Simulation summary

| formula | space group | case | functional | electronic DOS in a window of about ±0.4 eV centered on the Fermi energy [states/eV per atom] |
|---|---|---|---|---|
| Zr2TiV6Mn3 | Immm | under uniaxial strain of +1% in the [001] direction | TASK | 0.967 |
| NbP6O12 | R-3 | - | vdW-DF2 | 0.290 |